First-principles data

We ran r²SCAN+rVV10 with PBEsol's Born charges and ε∞ on rutile TiO2 with 2 Ti replaced by La and 1 oxygen vacancy in a supercell of 8 formula units ((101) layer lattice-matched by strain to MoO2, lowest in energy of the arrangements tried, space group P1, parent rutile cell axes, single domain under constant strain at 0 K) (remark: this method missed its lab check; the rutile cell is probably only metastable; the rutile cell is partly reconstructed; for one orientation of the dopants; undoped rutile TiO2 comes out much too soft) and found that its lowest principal static k-value is 14.7, its intermediate principal static dielectric constant is 23.7 and its static relative permittivity εr (maximum principal value) is 31.1.
When a perovskite SrTiO3 supercell of 4 formula units with 2 Ti replaced by Er and 1 O removed (0 K clamped monodomain response, lowest-energy atomic arrangement found, zero-stress geometry in Pm, axes apc ≤ bpc ≤ cpc) is calculated with r²SCAN+rVV10 with PBEsol's Born charges and ε∞ (remark: this method missed its lab check; omits the quantum motion that keeps real SrTiO3 non-polar), the lowest principal static k-value is 18.1, the intermediate principal static dielectric constant is 20.2 and the static relative permittivity εr (maximum principal value) is 27.2.